First-principles data

K2NaInI4 in P2/m, -0.75% uniaxial strain along [010] / r2SCAN+rVV10 / energy relative to the unstrained cell 0.087 meV/atom / uniaxial stress, positive in tension -0.092 GPa
rhombohedral ordered Mg₀.₄Hg₀.₄Zn₀.₂S in R3m, no. 160, (112̄0) in-plane biaxial strain of -2.25% / DFT-PBEsol / energy relative to the unstrained cell 6.536 meV/atom / mean in-plane stress, positive in tension -1.988 GPa